DFT results

Calculations on ScRuIn5 (space group P4/mmm) with rMS-RPBEl yield an energy of formation of -0.3 eV/atom.